{"compound": "AlCuNiZn (110) surface", "space_group": "P4mm", "system": "8.2 Å thick layer", "method": "r2SCAN-L", "remark": "doubtful: it includes the strain energy of another functional's geometry", "specific surface energy [J m-2]": 1.34}